First-principles data

With SCAN, we obtain for a substitutional calcium impurity at the yttrium site (CaY) in cubic MgYScAl [F-43m, #216] (1 in 8) a mean density of states in a window of roughly ±0.4 eV centred on E<sub>F</sub> of 0.612 states/eV per atom. With r2SCAN+D3(BJ), we obtain for a neutral titanium vacancy (VTi) in triclinic Zr<sub>2</sub>Ti<sub>2</sub>Se<sub>5</sub>Te<sub>3</sub> [P1, #1] (36-atom cell) a mean density of states in a window of roughly ±0.4 eV centred on E<sub>F</sub> of 0.309 states/eV per atom. Calculations on Ba2LiAg3In2Ge2 [Pmm2] with DFT (r2SCAN) yield a mean density of states in a window of roughly ±0.4 eV centred on E<sub>F</sub> of 0.521 states/eV per atom and an enthalpy of mixing ΔH<sub>mix</sub> from the P-4m2 end members Ba<sub>2</sub>LiAg<sub>3</sub>In<sub>4</sub> and Ba<sub>2</sub>LiAg<sub>3</sub>Ge<sub>4</sub> of 2.140 meV per atom. With r2SCAN+rVV10, we obtain for a neutral yttrium vacancy (VY) in trigonal Y<sub>3</sub>RuGa<sub>3</sub>Ge<sub>2</sub> [P31m, #157] (27-atom cell) a mean density of states in a window of roughly ±0.4 eV centred on E<sub>F</sub> of 0.390 states/eV per atom. Calculations on orthorhombic Ba<sub>4</sub>Y<sub>4</sub>SbAs<sub>3</sub> [Amm2, #38] with DFT (PBEsol) yield a mean density of states in a window of roughly ±0.4 eV centred on E<sub>F</sub> of 1.040 states/eV per atom and an enthalpy of mixing ΔH<sub>mix</sub> from the I4/mmm end members BaYAs and BaYSb of 9.255 meV per atom. Calculations on a substitutional tungsten impurity at the niobium site (WNb) in cubic Nb<sub>3</sub>Rh [Pm-3n, #223] (16.7% W) with TM yield a mean density of states in a window of roughly ±0.4 eV centred on E<sub>F</sub> of 0.971 states/eV per atom. With WC, we obtain for trigonal Ca<sub>3</sub>Pd<sub>9</sub>B<sub>2</sub>Sn [P-3m1, #164] a mean density of states in a window of roughly ±0.4 eV centred on E<sub>F</sub> of 0.333 states/eV per atom. Calculations on Pb substituting for Fe in Co2FeSi [Fm-3m] (1 in 8) with r2SCAN-L yield a mean density of states in a window of roughly ±0.4 eV centred on E<sub>F</sub> of 0.862 states/eV per atom, a total spin moment m<sub>s</sub> of the cell of 42.09 μB and a largest atomic spin magnetic moment of 2.926 μB. Calculations on C substituting for N in Ti3GaN2 [P63/mmc] (1 in 16) with DFT (PBEsol) yield a mean density of states in a window of roughly ±0.4 eV centred on E<sub>F</sub> of 0.467 states/eV per atom. Calculations on C substituting for O in Sc3SnO [Pm-3m] (1 in 8) with AM05 yield a mean density of states in a window of roughly ±0.4 eV centred on E<sub>F</sub> of 0.908 states/eV per atom. Calculations on HfTi4MoN6 [C2/m] with DFT (r2SCAN) yield a mean density of states in a window of roughly ±0.4 eV centred on E<sub>F</sub> of 0.394 states/eV per atom. With r2SCAN+SOC, we obtain for tetragonal SrCa<sub>2</sub>Cu<sub>2</sub> [P4/mbm, #127] a mean density of states in a window of roughly ±0.4 eV centred on E<sub>F</sub> of 0.678 states/eV per atom. Calculations on a substitutional zirconium impurity at the hafnium site (ZrHf) in orthorhombic HfWSi [Pnma, #62] (1 in 8) with optB88-vdW yield a mean density of states in a window of roughly ±0.4 eV centred on E<sub>F</sub> of 0.396 states/eV per atom. Calculations on a neutral palladium vacancy (VPd) (site 2 of 3) in tetragonal Ca<sub>2</sub>Pd<sub>4</sub>Ga<sub>3</sub>Sb [P-4m2, #115] (30-atom cell) with AM05 yield a mean density of states in a window of roughly ±0.4 eV centred on E<sub>F</sub> of 0.436 states/eV per atom. With rev-vdW-DF2, we obtain for a neutral yttrium vacancy (VY) (16-fold site) in monoclinic YAgAl<sub>2</sub> [C2/m, #12] (36-atom cell) a mean density of states in a window of roughly ±0.4 eV centred on E<sub>F</sub> of 0.493 states/eV per atom. Calculations on a substitutional mercury impurity at the indium site (HgIn) in rhombohedral InSb<sub>3</sub>SeTe<sub>5</sub> [R3m, #160] (1 in 4) with rev-vdW-DF2 yield a mean density of states in a window of roughly ±0.4 eV centred on E<sub>F</sub> of 0.237 states/eV per atom.